Compound	Space group	System	Theory	Remark	Result
3R-indium monoselenide	-	isolated sheet, 3 layers	LDA	-	hole effective mass (harmonic mean over directions) 1.415 m0
Sc2YInO6	R3	-	PBEsol	doubtful	hole effective mass (harmonic mean over directions) 1.746 m0
WTeS	C2/m	sheet, 2 layers	PBE+D3(BJ)	-	hole effective mass (harmonic mean over directions) 1.105 m0
Ba2Sr3CdO6	Pmm2	-	PBEsol	doubtful	hole effective mass (harmonic mean over directions) 0.903 m0
SnGeSSe	Pmc21	sheet, 2 layers	GLLB-SC	-	hole effective mass (harmonic mean over directions) 0.520 m0
Ga2Al6PAs7	Cm, no. 8	-	PBE	-	hole effective mass (harmonic mean over directions) 0.204 m0; ΔE_mix vs. Cm Ga8PAs7 and Cm Al8PAs7 4.356 meV/atom
Pb4Te2SSe	Pmmm	-	r2SCAN	doubtful	hole effective mass (harmonic mean over directions) 0.107 m0
SnO	Pmn21	sheet, 3 layers	LDA	doubtful: this method may have relaxed the cell to another structure than the given one	hole effective mass (harmonic mean over directions) 2.792 m0